First-principles data

At the r2SCAN meta-GGA level, the ZrAl3-type Pd3In (114) surface [I4/mmm] (Pd3In-terminated, with Pd3In beneath) shows a surface energy per unit area of 1.32 J m⁻².

According to r²SCAN+U, the Co1 Dy2 O14 S2 Te2 (001) surface [P-1] (Dy-terminated, with O beneath) has a surface energy per unit area of 0.83 J m⁻².

According to r2SCAN meta-GGA, the Gd3 Ir1 (010) surface [Pnma] (Gd-terminated, with GdIr beneath) has a surface energy per unit area of 0.88 J m⁻².

At the r2SCAN meta-GGA level, the (111) surface of B2 NiGa [Pm-3m] (ending in half a plane of Ni over Ga) shows a surface energy per unit area of 1.42 J m⁻².